First-principles data

r2SCAN+rVV10 gives Ge_Si (next to 6 Fe, 1 Ir and 6 Si) in Fe3IrSi4 (space group R3, rhombohedral) (1 in 16) (remark: doubtful: the cells may differ in a second way, such as a distortion that only some of them made, so their differences needn't come from the stated change) a ΔE_sub of 0.81 eV.

PET-OMat-S (machine-learned potential) gives Fe_Ru (7-fold site) in Ru3Co4Ge2Si2 (space group P3m1, trigonal) (1 in 9) a ΔE_sub of -0.11 eV.

DFT (r2SCAN) gives Na_Zn in ZnO (1 in 18) a ΔE_sub of 1.62 eV.

DFT (r2SCAN) predicts that Mn substituting for Pd in ZrPdSi (space group Pnma) (1 in 8) has a ΔE_sub of 0.96 eV.

AM05 predicts that Ag_Zn (site 3 of 3) in La2CuZn4Ga3 (space group C222, orthorhombic) (1 in 12) (remark: doubtful: it includes the strain energy of another functional's geometry) has a ΔE_sub of 0.33 eV.

DFT (PBEsol) predicts that Pd_Ga in α-AgGaO2 (space group R-3m, rhombohedral) (1 in 7) has a ΔE_sub of 4.24 eV.

PET-OMat-S (machine-learned potential) gives Bi substituting for Sc in NiAs-type ScTe (space group P63/mmc) (1 in 18) a ΔE_sub of 3.41 eV.

r2SCAN+SOC predicts that Zn_Li in LiCuAl2Se4 (space group I-4, tetragonal) (1 in 8) (remark: doubtful) has a ΔE_sub of 3.09 eV.

N12 predicts that Zn_Fe in Hf5FeSb2 (space group C2/c, monoclinic) (1 in 4) has a ΔE_sub of 0.18 eV.

PET-MAD-S 1.6+D3(BJ) (machine-learned potential) gives Rb_Cs in Cs2SrCdAs2 (space group P-4m2, tetragonal) (1 in 8) a ΔE_sub of 0.09 eV.

DFT (LDA) predicts that Ni_Pd in L12 Pd3Sn (1 in 24) (remark: doubtful: it includes the strain energy of another functional's geometry) has a ΔE_sub of 0.61 eV.

hybrid DFT (HSE06) gives Al_Zn (site 5 of 6) in ordered ZnSe0.125Te0.875 (space group Pmm2, orthorhombic) (1 in 16) (remark: doubtful: it includes the strain energy of another functional's geometry) a ΔE_sub of 1.55 eV.

OFR2 predicts that S_O (site 1 of 3) in γ-Ti3O5 (space group C2/c, monoclinic) (1 in 20) (remark: doubtful: it includes the strain energy of another functional's geometry) has a ΔE_sub of 4.05 eV.

DFT (LDA) predicts that As substituting for P (9-fold site) in MgCo6P4 (space group P-6m2) (1 in 12) (remark: doubtful: it includes the strain energy of another functional's geometry) has a ΔE_sub of 1.51 eV.

PET-MAD-S 1.6 (machine-learned potential) gives Cl_C (6-fold site) in rhombohedral Al4C3 (space group R-3m, rhombohedral) (1 in 21) a ΔE_sub of 2.04 eV.

DFT (LDA) gives Ge_Si in CdSiP2 (space group I-42d, tetragonal) (1 in 8) (remark: doubtful: it includes the strain energy of another functional's geometry) a ΔE_sub of 0.55 eV.

rVV10 predicts that Pt_S (site 1 of 3) in TiS3 (space group P21/m, monoclinic) (1 in 24) has a ΔE_sub of 1.16 eV.

DFT (LDA) predicts that Al substituting for In in InNbO4 (space group P2/c) (1 in 4) (remark: doubtful: it includes the strain energy of another functional's geometry) has a ΔE_sub of -3.32 eV.

TM predicts that Zn_Cd (site 1 of 5) in Cd5HgS3Se3 (space group Cm, monoclinic) (1 in 15) (remark: doubtful: it includes the strain energy of another functional's geometry) has a ΔE_sub of -0.25 eV.

PET-OMat-S (machine-learned potential) gives Ni substituting for Zn in Ti2CoZn (space group P4/mmm) (1 in 8) a ΔE_sub of -0.20 eV.

r2SCAN+rVV10 gives P_Te (site 2 of 2) in ordered ZnS0.2Te0.8 (space group Cm, monoclinic) (1 in 12) (remark: doubtful) a ΔE_sub of 1.11 eV.

PET-OMat-S (machine-learned potential) gives N_S (5-fold site) in RhCo8S8 (space group I4/mmm, tetragonal) (1 in 16) a ΔE_sub of 2.09 eV.

hybrid DFT (HSE06) gives Mn_Co (site 1 of 2) in Sr2Co2O5 (space group Cm, monoclinic) (1 in 8) (remark: doubtful: it includes the strain energy of another functional's geometry) a ΔE_sub of -1.92 eV.

PET-MAD-S 1.6 (machine-learned potential) gives Hg_Cd in NaCdSb (space group P4/nmm, tetragonal) (1 in 8) a ΔE_sub of 0.55 eV.

rVV10 predicts that Sb substituting for Al in Cu2Sb-type MnAlGe (space group P4/nmm) (1 in 8) (remark: doubtful: it includes the strain energy of another functional's geometry) has a ΔE_sub of 1.77 eV.

hybrid DFT (HSE06) gives Zn_Mn (site 2 of 3) in Mn4CrO8 (space group C2/m, monoclinic) (1 in 8) (remark: not the ground state; doubtful: it includes the strain energy of another functional's geometry) a ΔE_sub of 1.05 eV.

DFT (LDA) gives Ir_Ge in argutite (GeO2) (1 in 8) (remark: doubtful: it includes the strain energy of another functional's geometry) a ΔE_sub of 3.19 eV.

PET-OMat-S (machine-learned potential) gives Zr substituting for Ta in TaVPd6 (space group P4/mmm) (1 in 4) a ΔE_sub of -1.48 eV.

DFT (r2SCAN) predicts that Ta_Nb in C14 NbCo2 (space group P63/mmc, hexagonal) (1 in 12) has a ΔE_sub of -0.08 eV.

r2SCAN+SOC predicts that Te_Se (site 3 of 4) in a sheet of PtSSe (1 in 12) (remark: doubtful: it includes the strain energy of another functional's geometry) has a ΔE_sub of 0.23 eV.

rMS-RPBEl predicts that Cd_Ga (site 3 of 4) in Ga4AlP2Sb3 (space group R3m, rhombohedral) (1 in 16) (remark: doubtful: it includes the strain energy of another functional's geometry) has a ΔE_sub of 0.30 eV.

PET-OMat-S (machine-learned potential) gives Pd_Ni in Ir3Ni (space group P4/mmm, tetragonal) (1 in 8) a ΔE_sub of 0.44 eV.